the aqueous cleavage of the Si-O bond of Si(OSiH3)(OH)2-OSiH3 (a cluster model of SiO2) by water (helped by acetic acid), 3 further explicit waters, etchant at 1 mol/L, associative path; LC-ωPBE-D3(BJ)/SMD//B3LYP-D4 (remark: this method missed its lab check; the change with temperature is unreliable); log10 of the Eyring rate per bond in s⁻¹ (80 °C, 1 mol/L of etchant) -0.5
sinoite (N2OSi2), oxygen-on-nitrogen antisite defect (ON), charge state -2, total spin 1/2, approximate point group C1; PBEsol on HSE06 geometries (remark: this charge is never the stable one); net spin on all the N atoms 0.18 electrons; net spin on all the O atoms 0.14 electrons; net spin on all the Si atoms 0.68 electrons